Ba3CaRh2O9 [P-3m1, trigonal]; DFT (r2SCAN); magnon stiffness constant D: 170 meV Å²; A_ex: 1.3 pJ/m